BLYP run on tetragonal CsLiO4Os [#82] (remark: without LO-TO splitting) finished: highest zone-center phonon = 843 cm-1